Calculated properties

- AlN, C–vacancy complex (C_N–V_N), charge +1, spin 1/2, about Cs symmetry, nucleus: Al with 4 N at 1.87 to 1.91 Å, 2.98 Å from the atom with the most spin, mean of 2 alike: HSE06 local spin population from Voronoi analysis 0.003 electrons, net s-electron spin within the atom's projector augmented-wave sphere 0.001 electrons, net p-electron spin within the atom's projector augmented-wave sphere 0.001 electrons
- AlNi in Pm-3m, #221, Ga-on-Ni substitution (Ga_Ni): r2SCAN relaxation volume in a 216-site supercell 6.5 Å³, shortest defect–Al distance 2.58 Å, Bader charge on the Ga point-defect atom -1.24 e
- cation-terminated In0.5Ga0.5As(001)/Al2O3 heterostructure, Al atom (bonded to 5 O at 1.79 to 1.96 Å; 1.8 Å into the amorphous Al2O3 from the interface) in a stack: HSE06 (remark: one small model of the interface; the alloy is an ordered stand-in) IAO-derived net atomic charge q(Al) in the ground state 1.31 e
- corundum-type Ga2O3, Ge-on-Ga substitution (Ge_Ga), q = +1, defect density 1×10²⁰ cm⁻³, RTA at 300 K, without phonon-carrier scattering: r2SCAN + T-matrix and Boltzmann transport (remark: this method missed its lab check on dopants that give free carriers; the defect's scattering is probably a little low) upper cutoff frequency for 50% of the cumulative phonon thermal conductivity 2.6 THz, phonon mean free path at 50% cumulative thermal conductivity 69 nm
- clean (100) surface of TiN, F atom (bonded to Ti of the surface) of reacted HF (split into F (on Ti) and H (on Ti)), coverage = 0.86/nm2: PBEsol ΔSCF on r2SCAN+rVV10 geometries (remark: its lab check passed, but had no case like this; other products may be lower) binding energy Eb of the fluorine 1s level with respect to the Fermi energy after calibration to one experimental line 683.94 eV
- NH2/NH-terminated amorphous Si3N4 (4.3 NH2/nm², 4.3 NH/nm²), reaction N-H* + SiHCl3 → N-SiHCl2* + HCl, 1.16 nm² surface unit cell, gas-phase pressure of 10 Pa: transition-state theory on HSE06-D3(BJ)//r2SCAN+rVV10 (remark: r2SCAN+rVV10 missed its lab check on sticking probabilities; its edge-sharing tetrahedra may be unusually reactive; one patch of a glass that a learned potential made; the slab has a lower form) log10 of the reactive sticking probability at 250 °C -0.3
- α-cristobalite SiO2(101) with 4.9 single silanols per nm², reaction O-SiMe3* + SiCl4 → O-SiCl3* + SiMe3Cl (inhibitor's displacement; following O-H* + SiMe3(NMe2) → O-SiMe3* + HNMe2; the grafted Si is bonded to one O of the surface), 1.63 nm² cell: transition-state theory on HSE06-D3(BJ)//r2SCAN+rVV10 (remark: not checked against measurements) log10 k (s⁻¹) for barrier crossing from the adsorbed state, 300 °C -15.6, log10 k (s⁻¹) for barrier crossing from the adsorbed state, 400 °C -11.8
- Mo adlayer on the Si-terminated Mo3Si(110) surface, 1.35 nm² of surface per periodic cell: rev-vdW-DF2 (remark: not checked against measurements) adsorbate formation energy averaged over the layer, 0.7 nm⁻², taking Mo(s) as the zero of energy for Mo 1.19 eV, adsorbate formation energy averaged over the layer, 17.7 nm⁻², taking Mo(s) as the zero of energy for Mo 0.39 eV
- InGaZnO4 in P2/m, Se on O's site, with its cations ordered, in its lowest form at each charge: HSE06 (remark: its two charges lie on unlike sites or axes; not checked against measurements) (2+/0) transition level above the valence band 1.21 eV, d(ET − EV)/dp, +2/0 level -17 meV/GPa, pressure coefficient of the energy separation from the (+2/0) level up to the CBM 40 meV/GPa
- gaseous n-C3F7I, name: heptafluoro-1-iodopropane: r2SCAN-D4//ωB97X-D3(BJ) (remark: not checked against measurements) vertical electron affinity 0.26 eV, AEA 1.66 eV, E(neutral) − E(anion) at the anion's equilibrium geometry 2.80 eV
- isolated neutral Cl–Nb atom pair, most stable electronic state found, plus sign indicates excess positive charge on the Nb side: scalar-relativistic r2SCAN net electric dipole at a pair distance of 2 Å 1.91 D
- CoSi2 in Fm-3m, Al on Si's site: LAK + defect scattering theory (remark: not checked against measurements) Δρ0/c in the dilute limit 1.21 μΩ cm per at.%